bare cubic TaN(100), distorted versus amorphous SiO2 with 4.1 OH per nm², initial uptake of pentakis(dimethylamido)tantalum with no inhibitor, precursor at 10 Pa by transition-state theory on optB88-vdW//r2SCAN+rVV10 (no better than guessing on published processes) (remark: r2SCAN+rVV10 missed its lab check on sticking probabilities; first steps on ideal surfaces, not a film's selectivity; one patch of a glass that a learned potential made; the slab has a lower form; this approach missed its lab check on selectivity; uptake on TaN(100) may be too high) => log10(rate on TaN(100) / rate on SiO2) at 150 °C 0.0, log10(rate on TaN(100) / rate on SiO2) at 250 °C 0.0, log10(rate on TaN(100) / rate on SiO2) at 350 °C 0.0